Calculated properties

Compound; Space group; Case; Method; Remark; Result
Al4 Ni1 Ru3; I4/mmm; neutral Ru-on-Ni antisite (Ru_Ni), cell size N_atoms = 32; r2SCAN; -; near-Fermi-level density of states (DOS, window half-width ≈ 0.4 eV) 0.511 states/eV per atom
Pd4 Si3 Y2 Zn1; P-4m2; -; PBEsol; -; near-Fermi-level density of states (DOS, window half-width ≈ 0.4 eV) 0.524 states/eV per atom
Al3 Mg3 Zn1; P63/m; Sn atom occupying an Al lattice site (Sn_Al), on 1 of 12 sublattice sites; r2SCAN; -; near-Fermi-level density of states (DOS, window half-width ≈ 0.4 eV) 0.370 states/eV per atom
In3 Pd2; P-3m1; -; HISS; doubtful; near-Fermi-level density of states (DOS, window half-width ≈ 0.4 eV) 0.260 states/eV per atom
In3 Ti5; Cmmm; Sn atom occupying an In lattice site (Sn_In) (next to 4 In and 8 Ti), on 1 of 12 sublattice sites; r2SCAN-L; -; near-Fermi-level density of states (DOS, window half-width ≈ 0.4 eV) 1.218 states/eV per atom
Al2 C1 La1 Mn2; P4/mmm; neutral C-on-Al antisite (C_Al), cell size N_atoms = 24; HISS; -; "near-Fermi-level density of states (DOS, window half-width ≈ 0.4 eV) 0.245 states/eV per atom; spin polarization near EF 12.46 %; total spin moment ms of the cell 21.52 μB; highest spin magnetic moment among all atomic sites 3.138 μB"
Pt1 Rh1 V6; Pm-3; Co atom occupying a Rh lattice site (Co_Rh), on 1 of 4 sublattice sites; r2SCAN; -; near-Fermi-level density of states (DOS, window half-width ≈ 0.4 eV) 1.070 states/eV per atom
Ge1 S1 Se1; -; As atom occupying a Se lattice site (As_Se) in a sheet, dopant: As, 12.5%; PBEsol; -; near-Fermi-level density of states (DOS, window half-width ≈ 0.4 eV) 0.214 states/eV per atom
Au1 In2 Ti1; P4/mmm; neutral In-on-Au antisite (In_Au), cell size N_atoms = 32; LDA; -; near-Fermi-level density of states (DOS, window half-width ≈ 0.4 eV) 0.522 states/eV per atom
Bi2 Pd9 Zn1; P4/mmm; Cd atom occupying a Pd lattice site (Cd_Pd) (site 4 of 4), dopant: Cd, 11.1%; r2SCAN-L; -; near-Fermi-level density of states (DOS, window half-width ≈ 0.4 eV) 0.471 states/eV per atom
Mo7Ag; P4/mmm; neutral Ag-on-Mo antisite (site 3 of 3), 32-atom cell; PBEsol; -; near-Fermi-level density of states (DOS, window half-width ≈ 0.4 eV) 0.846 states/eV per atom
Zr2ZnN; P63/mmc; B substituting for N, 5.56% B; r2SCAN+SOC; -; near-Fermi-level density of states (DOS, window half-width ≈ 0.4 eV) 0.482 states/eV per atom
Ti6N; P-31m; -; PBEsol; -; near-Fermi-level density of states (DOS, window half-width ≈ 0.4 eV) 0.965 states/eV per atom
Ag1 Cu4 Ga2 Li1 S8; Amm2; -; LDA; -; near-Fermi-level density of states (DOS, window half-width ≈ 0.4 eV) 0.616 states/eV per atom
Al1 Hf1 In1 Ti1; P4mm; neutral Ti-on-Hf antisite (Ti_Hf), cell size N_atoms = 32; r2SCAN; -; near-Fermi-level density of states (DOS, window half-width ≈ 0.4 eV) 0.710 states/eV per atom
Sn1 Ti1 Zr2; P4/mmm; Ta atom occupying a Zr lattice site (Ta_Zr), on 1 of 16 sublattice sites; GAM; -; near-Fermi-level density of states (DOS, window half-width ≈ 0.4 eV) 1.306 states/eV per atom
As1 Ta3; P1; neutral interstitial C atom (C_i), cell size N_atoms = 32; rev-vdW-DF2; -; near-Fermi-level density of states (DOS, window half-width ≈ 0.4 eV) 0.574 states/eV per atom
TiCu2Al; Fm-3m; Hf substituting for Ti, 1 in 8; HSE06; -; near-Fermi-level density of states (DOS, window half-width ≈ 0.4 eV) 0.326 states/eV per atom
Sc3Zr; C2/m; Lu substituting for Sc (site 1 of 3), 1 in 24; HSE03+SOC; -; near-Fermi-level density of states (DOS, window half-width ≈ 0.4 eV) 1.329 states/eV per atom
Cu1 P1 Pt5; P4/mmm; neutral vacancy on the Pt sublattice (V_Pt) (12-fold site), cell size N_atoms = 28; r2SCAN+SOC; -; near-Fermi-level density of states (DOS, window half-width ≈ 0.4 eV) 0.628 states/eV per atom
CrNi2; I4/mmm; neutral Ni-on-Cr antisite, 27-atom cell; r2SCAN; -; near-Fermi-level density of states (DOS, window half-width ≈ 0.4 eV) 1.170 states/eV per atom
Ag4 Se5 Te1; I4/m; Cl atom occupying a Se lattice site (Cl_Se) (next to 5 Ag and 1 Te), on 1 of 15 sublattice sites; r2SCAN+SOC; -; near-Fermi-level density of states (DOS, window half-width ≈ 0.4 eV) 0.431 states/eV per atom
Hf1 Ni2 Si3 Ti2; Pm; -; r2SCAN-L; -; near-Fermi-level density of states (DOS, window half-width ≈ 0.4 eV) 0.818 states/eV per atom
In1 Sn5 Y8; I-4; neutral vacancy on the Y sublattice (V_Y) (site 1 of 2), cell size N_atoms = 28; PBEsol; doubtful: the average over energy may be far from the value at the Fermi level itself, and can even change the other way; near-Fermi-level density of states (DOS, window half-width ≈ 0.4 eV) 0.687 states/eV per atom